Calculated properties

| Crystal | Symmetry | System | Theory | Remark | Result |
|---|---|---|---|---|---|
| HfTi₃C₃N | R3m, #160 | -1% equibiaxial strain in (0001) | PET-OMat-S (machine-learned potential) | - | energy relative to the unstrained cell 3.530 meV/atom; mean in-plane stress, positive in tension -5.317 GPa |
| Hf₂TiSe₆ | P3̄m1, #164 | +2.4% equibiaxial strain in (112̄0) | PBE+D3(BJ) | doubtful | density of states within about 0.2 eV of the Fermi level 0.127 states/eV per atom |
| Ca₃LaTaAl₃O₁₂ | Amm2, #38 | - | MACE-MPA-0 (machine-learned potential) | - | formation energy -3.14 eV per atom |
| Mg2AsCl | R3m | - | PET-MAD-S 1.6 (machine-learned potential) | - | volume 26.4 Å³ per atom |